We ran rev-vdW-DF2 on the surface reaction Ta(HI)(NH)I₄* → Ta(NH)I₄* + HI* on the N termination of ε-phase TaN(101̄1) (remark: a reactant or product has no intact minimum; further bonds break past the saddle) and found that its transition-state Ta–I bond length for the bond being broken is 3.13 Å, its magnitude of the imaginary frequency at the transition state in the rigid-slab approximation is 24 cm⁻¹ and its net Bader charge of the adsorbate at the transition state is -1.14 e.